DFT results

Ta2TeSe2 [P2_1/m] | r²SCAN+rVV10 | density 9.98 g/cm³ | energy above competing phases -1 meV/atom | cohesive energy 5.65 eV/atom | states at Fermi level 0.37 per eV per atom